r2SCAN meta-GGA predicts that Ir9In5B4 in P-62m has a nearest neighbours (Ir–B) of 2.10 Å and a nearest neighbours (Ir–In) of 2.68 Å.
r2SCAN+rVV10 predicts that Hg₃SiO₂F₆ in P3̄m1, trigonal has a nearest neighbours (Si–F) of 1.70 Å and a nearest neighbours (Hg–O) of 2.05 Å.
r2SCAN+rVV10 gives 4Hc-TaSe₂ a nearest neighbours (Ta–Se) of 2.60 Å.
r2SCAN+rVV10 gives C₁₈H₉Cl₂F₃N₄O in P2₁, monoclinic a nearest neighbours (C–C) of 1.38 Å and a nearest neighbours (C–Cl) of 1.72 Å.
r2SCAN meta-GGA predicts that Cs₃PbHg₂F₉ in P3̄m1, trigonal has a nearest neighbours (Hg–F) of 2.29 Å, a nearest neighbours (Pb–F) of 2.40 Å and a nearest neighbours (Cs–F) of 3.24 Å.
r2SCAN meta-GGA predicts that Cs₂SrHgF₆ in Fm3̄m, cubic has a nearest neighbours (Hg–F) of 2.30 Å, a nearest neighbours (Sr–F) of 2.37 Å and a nearest neighbours (Cs–F) of 3.30 Å.
r2SCAN meta-GGA predicts that TlY2PuO8 in Cmmm has a nearest neighbours (Pu–O) of 2.00 Å, a nearest neighbours (Tl–O) of 2.03 Å and a nearest neighbours (Y–O) of 2.25 Å.
r2SCAN+U gives Mn2(BO3)F in Pnma a nearest neighbours (B–O) of 1.37 Å, a nearest neighbours (Mn–O) of 2.11 Å and a nearest neighbours (Mn–F) of 2.18 Å.
r2SCAN+rVV10 gives C11H13F3O7 in P21 a nearest neighbours (C–H) of 1.08 Å, a nearest neighbours (C–O) of 1.21 Å and a nearest neighbours (C–F) of 1.34 Å.
r2SCAN+rVV10 predicts that C16H18BrNO4 in P21 has a nearest neighbours (C–H) of 1.08 Å, a nearest neighbours (C–O) of 1.22 Å, a nearest neighbours (O–N) of 1.23 Å, a nearest neighbours (C–C) of 1.34 Å and a nearest neighbours (C–Br) of 1.91 Å.
r2SCAN meta-GGA predicts that Mg₂InGa in P4/mmm, tetragonal has a nearest neighbours (Mg–Ga) of 3.06 Å and a nearest neighbours (Mg–In) of 3.06 Å.
r2SCAN+rVV10 predicts that RbAgPbCl₄ in P2₁/m, monoclinic has a nearest neighbours (Ag–Cl) of 2.42 Å, a nearest neighbours (Pb–Cl) of 2.83 Å and a nearest neighbours (Rb–Cl) of 3.18 Å.
r2SCAN meta-GGA gives CaW₂B₆ in Immm, orthorhombic a nearest neighbours (B–B) of 1.72 Å, a nearest neighbours (W–B) of 2.26 Å and a nearest neighbours (Ca–B) of 2.79 Å.
r2SCAN+rVV10 predicts that C₁₄H₈Cd₃N₁₀S₆ in P1̄, triclinic has a nearest neighbours (C–H) of 1.08 Å, a nearest neighbours (C–N) of 1.17 Å, a nearest neighbours (C–S) of 1.63 Å and a nearest neighbours (Cd–N) of 2.24 Å.
r2SCAN+U predicts that Rb₃Ni₂PaO₆ in C2/m, monoclinic has a nearest neighbours (Ni–O) of 2.18 Å, a nearest neighbours (Pa–O) of 2.20 Å and a nearest neighbours (Rb–O) of 2.79 Å.
r2SCAN meta-GGA predicts that Y₉Pt₁₃ in C2/m, monoclinic has a nearest neighbours (Y–Pt) of 2.83 Å and a nearest neighbours (Pt–Pt) of 2.88 Å.